Formula; Space group; Case; Theory; Remark; Result
dizirconium silicide; I4/mmm, #139; (001) facet, 7.6 Å thick; PBEsol; -; DOS near EF (about ±0.2 eV) 1.121 states/eV per atom
La2RhSn4; Amm2, #38; -; HSE06; -; DOS near EF (about ±0.2 eV) 0.413 states/eV per atom
Mn2Ge; I4/mmm, #139; (001) facet, 12.3 Å thick; PBEsol; -; "DOS near EF (about ±0.2 eV) 0.904 states/eV per atom; spin polarisation near the Fermi level 25.71 %; maximum atom-resolved spin moment 2.510 μ_B"
Zr4NiCu; P4/mcc, #124; (101) facet, 4.0 Å thick; r2SCAN; -; DOS near EF (about ±0.2 eV) 1.187 states/eV per atom
hexagonal Laves phase Be2Re; -; (10-10) facet, 11.3 Å thick; HISS; -; DOS near EF (about ±0.2 eV) 0.295 states/eV per atom
BiMnSe3; P2_1/m, #11; (010) facet, 7.3 Å thick; MS1; -; "DOS near EF (about ±0.2 eV) 0.203 states/eV per atom; spin polarisation near the Fermi level 20.74 %; maximum atom-resolved spin moment 3.608 μ_B"
PtSn4-type IrSn4; -; (010) facet, 5.7 Å thick; HSE06; doubtful; DOS near EF (about ±0.2 eV) 0.523 states/eV per atom
TiNbVSn; F-43m, #216; (110) facet, 4.5 Å thick; PBEsol; -; "DOS near EF (about ±0.2 eV) 1.088 states/eV per atom; spin polarisation near the Fermi level 5.49 %; maximum atom-resolved spin moment 0.409 μ_B"
NbW4Mo; Amm2, #38; (010) facet, 6.3 Å thick; HSE06; doubtful: the cells may differ in a second way, such as a distortion that only some of them made, so their differences needn't come from the stated change; DOS near EF (about ±0.2 eV) 0.606 states/eV per atom
TiTa; Cmmm, #65; (100) facet, 9.3 Å thick; HSE06; doubtful: the cells may differ in a second way, such as a distortion that only some of them made, so their differences needn't come from the stated change; DOS near EF (about ±0.2 eV) 1.060 states/eV per atom
Mg2Si; P4/nmm; (100) surface, 6.2 Å film; sX-LDA; doubtful; DOS near EF (about ±0.2 eV) 0.600 states/eV per atom
Co4PdAl5; P4/mmm, #123; (110) facet, 7.9 Å thick; BEEF-vdW; -; DOS near EF (about ±0.2 eV) 0.742 states/eV per atom
RuCo4Al5; -; (101) film, ~11 Å thick ({510} of the parent cubic lattice); BEEF-vdW; -; "DOS near EF (about ±0.2 eV) 0.553 states/eV per atom; spin polarisation near the Fermi level -7.28 %; maximum atom-resolved spin moment 1.465 μ_B"
Mo2Pd3; I4/mmm; -; SCAN+rVV10; -; DOS near EF (about ±0.2 eV) 0.855 states/eV per atom
Co3PtNi2; -; (001) film, ca. 10 Å thick; r2SCAN; -; "DOS near EF (about ±0.2 eV) 0.903 states/eV per atom; maximum atom-resolved spin moment 2.122 μ_B"
Sc2ZrNiAu2Al3; Amm2, #38; -; HSE06; -; DOS near EF (about ±0.2 eV) 0.292 states/eV per atom
Ti2MoPd; Fm-3m, #225; (110) facet, 8.8 Å thick; PBEsol; -; DOS near EF (about ±0.2 eV) 0.813 states/eV per atom
V2Ni3; Cmcm, #63; (001) facet, 8.2 Å thick; PBEsol; -; "DOS near EF (about ±0.2 eV) 1.376 states/eV per atom; spin polarisation near the Fermi level -0.97 %; maximum atom-resolved spin moment 0.069 μ_B"
Zr2MoAu; P4/mmm, #123; (110) facet, 4.8 Å thick; HSE06; doubtful; DOS near EF (about ±0.2 eV) 0.587 states/eV per atom
LuPd2Si; Pnma, #62; (100) facet, 7.1 Å thick; HSE06; -; DOS near EF (about ±0.2 eV) 0.608 states/eV per atom
LaFeGe3; I4mm, #107; -; PBEsol; -; DOS near EF (about ±0.2 eV) 0.494 states/eV per atom
PtPd6Ag2; C2/m, #12; (100) facet, 16.6 Å thick; PBEsol; -; DOS near EF (about ±0.2 eV) 1.453 states/eV per atom
NbW4S8Se2; Cm, #8; sheet, 2-layer stack; r2SCAN; -; DOS near EF (about ±0.2 eV) 0.242 states/eV per atom
ZrIr; Cmcm; (001) surface, 8.6 Å film; HISS; -; DOS near EF (about ±0.2 eV) 0.558 states/eV per atom
Fe2Co; I4/mmm, #139; (110) facet, 4.0 Å thick; HSE12s; doubtful: the cells may be in different spin or electronic states, so their differences needn't come from the stated change; "DOS near EF (about ±0.2 eV) 0.446 states/eV per atom; spin polarisation near the Fermi level -32.00 %; maximum atom-resolved spin moment 3.419 μ_B"
VRu2Ga; Fm-3m, #225; (110) facet, 8.4 Å thick; r2SCAN+SOC; -; DOS near EF (about ±0.2 eV) 0.609 states/eV per atom
Y8Ag2Ga; -; (100) film, around 8 Å in thickness, indices relative to the ordered structure's axes, outermost Ag exchanged for Cu; PBEsol; -; DOS near EF (about ±0.2 eV) 1.121 states/eV per atom
Ru6Pt; R-3m, #166; (0001) facet, 15.4 Å thick; r2SCAN+SOC; -; DOS near EF (about ±0.2 eV) 1.077 states/eV per atom
MgPt5Al2; I4/mmm, #139; -; r2SCAN; -; DOS near EF (about ±0.2 eV) 0.292 states/eV per atom
CoPt2Pd; R-3m, #166; (11-20) facet, 8.1 Å thick; PBEsol; -; "DOS near EF (about ±0.2 eV) 1.339 states/eV per atom; spin polarisation near the Fermi level -28.21 %; maximum atom-resolved spin moment 2.143 μ_B"
Ru5Co; R32, #155; (10-10) facet, 6.6 Å thick; HSE06; -; "DOS near EF (about ±0.2 eV) 0.549 states/eV per atom; spin polarisation near the Fermi level 5.67 %; maximum atom-resolved spin moment 2.365 μ_B"
Pd4Au3Sn2; C2/m, #12; (100) facet, 8.4 Å thick; optPBE-vdW; -; DOS near EF (about ±0.2 eV) 0.446 states/eV per atom